Calculated properties

When the gas-phase reaction between WO2Cl2 and SiH4 yielding the addition product W(SiH3O)(OH)Cl2 is calculated with ωB97X-D3(BJ), the Hirshfeld atomic charge q(W) in the product is 0.64 e and the Hirshfeld atomic charge q(Si) in the product is 0.41 e.